DFT results

crystal, method, remark, result
single Mo adatom on one layer of pseudomorphic Co on Cu(100), transition-state theory on RPBE with PBEsol's prefactor, "not checked against measurements; the adatom is metastable, as it's lower once it enters or rearranges the surface; the added element's arrangement is assumed", "rate constant k_hop(25 °C) per path, easiest direction 4.5 s⁻¹; rate constant k_hop(100 °C) per path, easiest direction 970 s⁻¹; rate constant k_hop(250 °C) per path, easiest direction 450000 s⁻¹; rate constant k_hop(400 °C) per path, easiest direction 1.4e+07 s⁻¹"
isolated palladium adatom on a two-layer pseudomorphic palladium film on the (0001) surface of ruthenium, transition-state theory on PBEsol with r2SCAN+rVV10's prefactor, "not checked against measurements; the added element's arrangement is assumed; only a scale, as the barrier is under 3 kT", "rate constant k_hop(250 °C) per path, easiest direction 1.4e+11 s⁻¹; rate constant k_hop(400 °C) per path, easiest direction 2.4e+11 s⁻¹"
single W adatom on Pt_1ML/W(110) (pseudomorphic), transition-state theory on PBEsol with r2SCAN+rVV10's prefactor, not checked against measurements; the added element's arrangement is assumed, "rate constant k_hop(25 °C) per path, easiest direction 1.8e-10 s⁻¹; rate constant k_hop(100 °C) per path, easiest direction 5.4e-06 s⁻¹; rate constant k_hop(250 °C) per path, easiest direction 0.67 s⁻¹; rate constant k_hop(400 °C) per path, easiest direction 450 s⁻¹"
isolated Co adatom on Co(0001) with 0.25 ML of Ag substituted into the surface layer, transition-state theory on RPBE, not checked against measurements; the added element's arrangement is assumed, "rate constant k_hop(25 °C) per path, easiest direction 0.0012 s⁻¹; rate constant k_hop(100 °C) per path, easiest direction 1.7 s⁻¹; rate constant k_hop(250 °C) per path, easiest direction 6500 s⁻¹; rate constant k_hop(400 °C) per path, easiest direction 630000 s⁻¹"